Computed values

zircon (ZrSiO₄), B_O center by G0W0 from r2SCAN + r2SCAN relaxation energies (remark: the carriers may be the host's own; a charge may not be stable; the host's gap may be too narrow; not converged with the cell's size; not checked against measurements) -> (2-/3-) thermodynamic transition level above the valence band edge 6.23 eV
wurtzite AlN (P63mc), C on N's site next to a vacancy of Al, net spin 0 μB at charge +2 and 1 μB at charge +1 by HISS (remark: it has rearranged away from the named sites; the same atoms are lower as another defect; one charge is never the lowest (negative U); an unsure charge correction; this method missed its lab check) -> (2+/+) thermodynamic transition level above the valence band edge 3.22 eV, (2+/+) thermodynamic transition level below the conduction band edge 3.40 eV